First-principles data

crystal & symmetry & method & result \\
\hline
rhombohedral Al5P2As2Sb & R3m & LDA & lowest q = 0 optical phonon frequency ν_opt (minus sign if imaginary) 43.76 1/cm \\
rhombohedral radium tin chloride (RaSnCl6) & R-3 & r²SCAN & hole effective mass (harmonic mean over directions) 2.067 mₑ; highest phonon frequency at q = 0 for the cell used in the calculation 310.5 1/cm \\